SiO2 film on the Si(001) substrate, Si atom (bonded to 1 S at 2.05 Å and 3 Si at 2.30 to 2.41 Å; bonded to the added S; 0.7 Å into the Si from the interface) at a Si dangling bond (backed by three Si, a model of the Pb1 centre) with added S (charge -1; at the interface) in a stack
functional: HSE06 ΔSCF
remark: atoms' shifts narrowly missed their lab check; one small model of the interface; the frozen core made Si's shifts 12% too large in test molecules
Si 2p core-level shift relative to the same atom in the defect-free structure: -0.69 eV

fully strained Si0.5Ge0.5 on Si(001), Si atom (bonded to 1 Si at 2.36 Å and 2 Ge at 2.39 to 2.56 Å; 2.0 Å from the defect's centre; 3.5 Å into the Si0.5Ge0.5 from the interface) at a Ge vacancy (charge 0; 2.1 Å into the Si0.5Ge0.5 from the interface) in a stack
functional: HSE06 ΔSCF
remark: atoms' shifts narrowly missed their lab check; one small model of the interface; the frozen core made Si's shifts 12% too large in test molecules
shift in the silicon 2p core-electron binding energy from its mean inside the pristine Si0.5Ge0.5: 0.13 eV

β-Si3N4 in P63/m, Pt on Si's site, charge -2, atom: Si with 4 N at 1.69 to 1.80 Å and 1 Pt at 2.42 Å, 2.4 Å from the defect
functional: PBEsol ΔSCF on r2SCAN geometries
remark: such values missed their lab check; the ground state's spin is unsure; the frozen core may make Si's shifts 10 to 20% too large
Si 2p BE shift vs. pristine crystal: -1.58 eV

amorphous Al2O3 film on amorphous SiO2, Si atom (bonded to 4 O at 1.58 to 1.81 Å; 2.4 Å from the defect's centre; 4.5 Å into the amorphous SiO2 from the interface) at an O vacancy (charge +2; 2.9 Å into the amorphous SiO2 from the interface) in a stack
functional: HSE06 ΔSCF
remark: atoms' shifts narrowly missed their lab check; one small model of the interface; the frozen core made Si's shifts 12% too large in test molecules
EB − ⟨EB⟩ for Si 2p (average taken inside the amorphous SiO2 without the defect): 2.65 eV

SiO2 on Si0.5Ge0.5(001) strained to Si, Si atom (bonded to 1 H at 1.48 Å, 2 O at 1.64 to 1.65 Å and 1 Si at 2.31 Å; bonded to the added H; 0.2 Å into the Si0.5Ge0.5 from the interface) at interstitial H (charge 0; spin moment 1 μB; 0.6 Å into the amorphous SiO2 from the interface) in a stack
functional: r2SCAN ΔSCF on HSE06 geometries
remark: atoms' shifts narrowly missed their lab check; one small model of the interface; the alloy is an ordered stand-in; the mean of any spin-split line; includes a wider rearrangement of the stack; the frozen core made Si's shifts 12% too large in test molecules
shift in the silicon 2p core-electron binding energy from its mean inside the pristine Si0.5Ge0.5: 1.96 eV

heterostructure of SiO2 on 4H-SiC with (11-20) substrate orientation, Si atom (bonded to 3 C at 1.90 to 1.96 Å and 1 Si at 2.52 Å; 2.2 Å from the defect's centre; 0.6 Å into the 4H-SiC from the interface) at an O vacancy with added H (charge -1; 0.8 Å into the amorphous SiO2 from the interface) in a stack
functional: r2SCAN ΔSCF on HSE06 geometries
remark: atoms' shifts narrowly missed their lab check; one small model of the interface; its carriers may lie in a trap of the stack's own; the passivant doesn't stay bonded at the defect; the frozen core made Si's shifts 12% too large in test molecules
Si 2p core-level shift relative to the same atom in the defect-free structure: -1.17 eV

orthorhombic Hf0.5Zr0.5O2(100) on amorphous SiO2, Si atom (bonded to 4 O at 1.56 to 1.87 Å; 1.6 Å from the defect's centre; 4.6 Å into the amorphous SiO2 from the interface) at an O vacancy (charge +2; 5.7 Å into the amorphous SiO2 from the interface) in a stack
functional: HSE06 ΔSCF
remark: atoms' shifts narrowly missed their lab check; one small model of the interface; the alloy is an ordered stand-in; includes a wider rearrangement of the stack; the frozen core made Si's shifts 12% too large in test molecules
Si 2p core-level shift relative to the same atom in the defect-free structure: 1.94 eV

SiO2/GaN system (polar GaN orientations), Si atom (bonded to 2 O at 1.59 Å, 1 N at 1.82 Å and 1 Si at 2.37 Å; 1.3 Å from the defect's centre; 1.1 Å into the amorphous SiO2 from the interface at the N face (000-1) of GaN) at an O vacancy (charge 0; 1.3 Å into the amorphous SiO2 from the interface at the N face (000-1) of GaN) in a stack
functional: HSE06 ΔSCF
remark: atoms' shifts narrowly missed their lab check; one small model of the interface; the frozen core made Si's shifts 12% too large in test molecules
Si 2p core-level shift relative to the same atom in the defect-free structure: -0.56 eV

Si3N4 on the polar faces of Al0.25Ga0.75N, Si atom (bonded to 4 N at 1.70 to 1.78 Å; 3.4 Å from the defect's centre; 3.2 Å into the amorphous Si3N4 from the interface at the N face (000-1) of Al0.25Ga0.75N) at an N vacancy (charge +1; 4.0 Å into the amorphous Si3N4 from the interface at the N face (000-1) of Al0.25Ga0.75N) in a stack
functional: r2SCAN ΔSCF on HSE06 geometries
remark: atoms' shifts narrowly missed their lab check; one small model of the interface; the frozen core made Si's shifts 12% too large in test molecules
EB − ⟨EB⟩ for Si 2p (average taken inside the amorphous Si3N4 without the defect): 0.38 eV

amorphous SiO2 layer on beta-Ga2O3(-201), Si atom (bonded to 4 O at 1.61 to 1.73 Å; 2.9 Å from the defect's centre; 0.3 Å into the amorphous SiO2 from the interface) at an O vacancy (charge +2; 1.3 Å into the amorphous SiO2 from the interface) in a stack
functional: HSE06 ΔSCF
remark: atoms' shifts narrowly missed their lab check; one small model of the interface; includes a wider rearrangement of the stack; atoms move off their sites; the frozen core made Si's shifts 12% too large in test molecules
Si 2p core-level shift relative to the same atom in the defect-free structure: 0.78 eV

HfO2 (monoclinic, (001) orientation) on SiO2 (amorphous), Si atom (bonded to 3 O at 1.68 to 1.71 Å and 1 Hf at 2.86 Å; 1.3 Å from the defect's centre; 0.6 Å into the amorphous SiO2 from the interface) at an O vacancy (charge -1; spin moment 1 μB; 0.6 Å into the amorphous SiO2 from the interface) in a stack
functional: r2SCAN ΔSCF on HSE06 geometries
remark: atoms' shifts narrowly missed their lab check; one small model of the interface; the mean of any spin-split line; the frozen core made Si's shifts 12% too large in test molecules
Si 2p core-level shift relative to the same atom in the defect-free structure: -1.84 eV

4H-SiC, Be_{Si}-P_{C}, 4H polytype, charge -1, on the Si site with 4 C at 1.89 to 1.90 Å and the C site with 4 Si at 1.89 Å, atom: Si with 3 C at 1.86 to 1.87 Å and 1 P at 2.14 Å, 2.1 Å from the defect
functional: r2SCAN ΔSCF
remark: such values missed their lab check; the frozen core may make Si's shifts 10 to 20% too large
ΔEB(Si 2p) relative to the same site in the perfect lattice: -0.54 eV
Si 2p core-level shift with respect to the site-averaged pristine bulk value: -0.52 eV
Si 2p BE shift due to initial-state effects, relative to the same lattice site in the pristine bulk: -0.44 eV
final-state term of the Si 2p CLS (referenced to the equivalent site in the defect-free bulk): -0.10 eV

Si3N4 film on the Si(001) substrate, Si atom (bonded to 1 N at 1.63 Å, 1 H at 1.83 Å and 2 Si at 2.41 to 2.48 Å; bonded to the added H; 0.6 Å into the Si from the interface) at interstitial H (charge +1; 2.2 Å into the Si from the interface) in a stack
functional: PBEsol ΔSCF on HSE06 geometries
remark: atoms' shifts narrowly missed their lab check; one small model of the interface; the frozen core made Si's shifts 12% too large in test molecules
binding-energy shift of the Si 2p photoemission line from its mean position in the defect-free Si interior: 1.16 eV
initial-state term of the Si 2p XPS chemical shift, measured from the mean peak position within the Si layer of the defect-free model: 0.88 eV
final-state component of the Si 2p CLS (vs. defect-free Si interior average): 0.28 eV

pseudomorphic Si/Si0.75Ge0.25(001), Si atom (bonded to 3 Si at 2.36 Å and 1 Ge at 2.40 Å; 4.1 Å from the defect's centre; 7.6 Å into the Si0.75Ge0.25 from the interface) at interstitial H (charge +1; 8.2 Å into the Si0.75Ge0.25 from the interface) in a stack
functional: r2SCAN ΔSCF on HSE06 geometries
remark: atoms' shifts narrowly missed their lab check; one small model of the interface; the frozen core made Si's shifts 12% too large in test molecules
Si 2p core-level shift relative to the same atom in the defect-free structure: 0.27 eV

CuAu-I ordered InGaAs2 in P-4m2, Si on In's site next to a vacancy of Ga, In and Ga in alternate (001) planes (the real alloy is mostly random), charge -2, atom: Si with 4 As at 2.36 to 2.44 Å, part of the defect
functional: HSE06 ΔSCF on r2SCAN geometries
remark: such values missed their lab check; one k-point can split like atoms by about 0.3 eV; the frozen core may make Si's shifts 10 to 20% too large
Si 2p core-level binding energy shift relative to substitutional Si on the Ga site in charge state +1: -0.91 eV

Si0.75Ge0.25(001) channel strained to Si with HfO2/SiO2 as gate dielectric, Si atom (bonded to 2 H at 1.48 to 1.49 Å, 1 O at 1.64 Å and 1 Ge at 2.39 Å; bonded to the added H; 0.1 Å into the amorphous SiO2 from the Si0.75Ge0.25/SiO2 interface at the channel's lower face) at interstitial H (charge +1; 1.4 Å into the amorphous SiO2 from the Si0.75Ge0.25/SiO2 interface at the channel's lower face) in a stack
functional: HSE06 ΔSCF
remark: atoms' shifts narrowly missed their lab check; one small model of the interface; the alloy is an ordered stand-in; not converged with the cell's size; the frozen core made Si's shifts 12% too large in test molecules; includes this model's interface dipole
shift in the silicon 2p core-electron binding energy from its mean inside the pristine Si0.75Ge0.25: 1.51 eV

amorphous ZrO2 film on amorphous SiO2, Si atom (bonded to 3 O at 1.61 to 1.65 Å and 1 Si at 2.58 Å; 1.4 Å from the defect's centre; 3.4 Å into the amorphous SiO2 from the interface) at an O vacancy (charge 0; 3.1 Å into the amorphous SiO2 from the interface) in a stack
functional: PBEsol ΔSCF on HSE06 geometries
remark: atoms' shifts narrowly missed their lab check; one small model of the interface; the frozen core made Si's shifts 12% too large in test molecules
Si 2p core-level shift relative to the same atom in the defect-free structure: -0.57 eV
initial-state contribution to the Si 2p core-level shift relative to the same atom without the defect: 0.04 eV
screening part of the defect-induced Si 2p core-level shift (same atom, with vs. without the defect): -0.61 eV

diamond-cubic Ge, Sb_{Ge}-Si_{Ge}, at the measured lattice, charge +1, atom: Si with 3 Ge at 2.40 Å and 1 Sb at 2.58 Å, part of the defect
functional: PBEsol ΔSCF on r2SCAN geometries
remark: such values missed their lab check; one k-point can split like atoms by about 0.3 eV; the frozen core may make Si's shifts 10 to 20% too large
Si 2p core-level binding energy shift relative to substitutional Si on the Ge site in charge state 0: 0.39 eV

Si3N4 with an overlayer of SiO2, Si atom (bonded to 2 O at 1.65 to 1.66 Å and 2 N at 1.70 to 1.71 Å; 1.6 Å from the defect's centre; 1.3 Å into the amorphous Si3N4 from the interface) at an O vacancy (charge +2; 0.2 Å into the amorphous SiO2 from the interface) in a stack
functional: r2SCAN ΔSCF on HSE06 geometries
remark: atoms' shifts narrowly missed their lab check; one small model of the interface; the defect has rebonded away from its first site; the frozen core made Si's shifts 12% too large in test molecules; not converged with the cell's size
Si 2p core-level shift relative to the same atom in the defect-free structure: 1.77 eV